Simulation summary

DFT (r2SCAN) run on AlTiVO6 (space group P42nm) finished: electrons per atom (filled shells, O 2p) = 4.9, band centre from the valence band top (filled shells, O 2p) = -3.11 eV
r²SCAN+rVV10 run on monoclinic thallium terbium thulium selenide Tl₃TbTm₂Se₆ (space group C2/m) finished: mean Bader basin volume (Tl) = 30.2 Å³, mean Bader basin volume (Tb) = 16.9 Å³, mean Bader basin volume (Tm) = 15.2 Å³, mean Bader basin volume (Se) = 33.0 Å³
r²SCAN+rVV10 run on Ba2AlSiP (space group P21/m) finished: electron mass (along b) = 0.33 m_e, electron mass (at 13° from [101]) = 0.39 m_e, electron mass (along [10−1]) = 1.8 m_e
DFT (r2SCAN) run on MgTa5Ir6 (space group Immm) finished: states at the Fermi level = 0.30 per eV per atom
r²SCAN+U run on monoclinic CaMnGe₂O₇ (space group C2) finished: quadrupole coupling size (Mn) = 46.0 MHz, highest NQR line (Mn) = 13.8 MHz, field gradient Vzz (Ge) = 5.92 ×10²¹ V/m², field gradient's asymmetry (Ge) = 0.86, quadrupole coupling size (Ge) = 28.1 MHz, highest NQR line (Ge) = 4.39 MHz
r²SCAN+U run on tetragonal calcium magnesium vanadium oxide Ca₃Mg₂V₃O₁₂ (space group I4₁/acd) finished: elastic constant (C11) = 215 GPa, elastic constant (C12) = 71.4 GPa, elastic constant (C13) = 66.0 GPa, elastic constant (C33) = 216 GPa, elastic constant (C44) = 54.5 GPa, elastic constant (C66) = 56.6 GPa
DFT (r2SCAN) run on orthorhombic Ru-Rh-Pt compound RuRh₂Pt₂ (space group Immm) (remark: metallic, and in good metals electrons carry most of the heat) finished: bulk over shear modulus = 2.03, longitudinal sound speed = 5.43 km/s, transverse sound speed = 2.96 km/s, mean sound speed = 3.30 km/s, Debye temperature = 405 K, minimum lattice thermal conductivity = 1.1 W/(m K)
DFT (r2SCAN) run on cubic Ca-Cu-In compound Ca₄CuIn₁₂ (space group Im3̄m) (remark: metallic, and in good metals electrons carry most of the heat) finished: bulk over shear modulus = 2.03, longitudinal sound speed = 3.51 km/s, transverse sound speed = 1.92 km/s, mean sound speed = 2.14 km/s, Debye temperature = 218 K, minimum lattice thermal conductivity = 0.48 W/(m K)